DFT results

crystal & space group & case & method & remark & energy of formation [eV] \\
\hline
ScOBr & - & neutral O vacancy in a sheet, 24-atom cell, from the pure elements & HSE06 hybrid DFT & doubtful: it includes the strain energy of another functional's geometry & 6.69 \\
Ir2InO6 & P-31m & neutral In interstitial, 27-atom cell, from the pure elements & DFT (PBEsol) & doubtful & -0.32 \\
Ir$_{5}$GaAl$_{4}$ & P4/mmm, no. 123 & V$_{\mathrm{Ir}}^{0}$ center (site 2 of 3), relative to the pure elements, supercell of 40 atoms & DFT (PBEsol) & - & 1.40 \\
HfSeTe & Cm, no. 8 & V$_{\mathrm{Hf}}^{0}$ center (next to 4 Se and 2 Te), relative to the pure elements, supercell of 27 atoms & HSE06+D3(BJ) & doubtful: it includes the strain energy of another functional's geometry & 7.07 \\
Zr$_{3}$TiWSi$_{3}$ & P-6c2, no. 188 & Zr$_{\mathrm{i}}^{0}$ center, relative to the pure elements, supercell of 32 atoms & r2SCAN meta-GGA & - & 4.05 \\
Ir$_{7}$In & Fm-3m, no. 225 & V$_{\mathrm{Ir}}^{0}$ center (next to 2 In and 10 Ir), 32-atom supercell, Ir-rich conditions & LAK & doubtful: it includes the strain energy of another functional's geometry & 0.92 \\
Pd$_{2}$Te$_{3}$ & R-3m, no. 166 & Pd$_{\mathrm{Te}}^{0}$ center (3-fold site), 35-atom supercell, Pd-rich conditions & r2SCAN+D3(BJ) & - & 0.17 \\
Nb$_{3}$Ni$_{5}$Sb$_{5}$ & C2, no. 5 & Ni$_{\mathrm{Sb}}^{0}$ center (site 2 of 3), relative to the pure elements, supercell of 26 atoms & DFT (PBEsol) & - & 3.64 \\
V$_{12}$Pt$_{3}$As & Pmmm, no. 47 & Pt$_{\mathrm{V}}^{0}$ center (site 2 of 5), relative to the pure elements, supercell of 32 atoms & r2SCAN+SOC & - & -0.04 \\
MoNi$_{14}$Ge & P4/mmm, no. 123 & V$_{\mathrm{Ni}}^{0}$ center (site 2 of 5), relative to the pure elements, supercell of 32 atoms & DFT (PBEsol) & - & 1.36 \\
TaIr$_{2}$Ga & P4/mmm, no. 123 & H$_{\mathrm{i}}^{0}$ center, relative to the pure elements, supercell of 32 atoms & SevenNet-l3i5 (machine-learned potential) & - & 1.21 \\
HfV$_{3}$Ga$_{2}$N$_{2}$ & P3m1, no. 156 & neutral vanadium antisite on the hafnium site, relative to the pure elements, supercell of 32 atoms & LAK & doubtful: it includes the strain energy of another functional's geometry & 0.08 \\
HfGe2Si3N8 & R-3m & neutral N interstitial, 28-atom cell, from the pure elements & r2SCAN meta-GGA & doubtful: two programs disagree under PBEsol & 3.19 \\
Sc$_{6}$InAlN$_{8}$ & P-42m, no. 111 & V$_{\mathrm{Sc}}^{0}$ center (site 2 of 3), relative to the pure elements, supercell of 32 atoms & LAK & doubtful: it includes the strain energy of another functional's geometry & 9.20 \\
CuInHfSe$_{4}$ & Imma, no. 74 & V$_{\mathrm{Se}}^{0}$ center (next to 1 Cu, 1 Hf and 2 In), relative to the pure elements, supercell of 28 atoms & PET-OMAD-S+D3(BJ) (machine-learned potential) & - & 2.80 \\
Mg$_{2}$ZnN$_{2}$ & C2/m, no. 12 & Mg$_{\mathrm{Zn}}^{0}$ center, relative to the pure elements, supercell of 40 atoms & DFT (PBEsol) & - & -0.85 \\